At the transition-state theory on optB88-vdW//r2SCAN+rVV10 (no better than guessing on published processes) level, the initial uptake of tetrakis(dimethylamido)hafnium after the inhibitor trimethylamine (100 Pa; a full layer wherever it stays) on clean (110) surface of tungsten in comparison with amorphous HfO₂ bearing 6.7 OH per square nanometer (precursor pressure at the surface 10 Pa) (remark: r2SCAN+rVV10 missed its lab check on sticking probabilities; first steps on ideal surfaces, not a film's selectivity; one patch of a glass that a learned potential made; this approach missed its lab check on selectivity; uptake on W(110) may be too high) shows a log10 of the uptake rate ratio of W(110) to HfO₂ at 150 °C of -12.7, a log10 of the uptake rate ratio of W(110) to HfO₂ at 250 °C of -12.3 and a log10 of the uptake rate ratio of W(110) to HfO₂ at 350 °C of -12.0.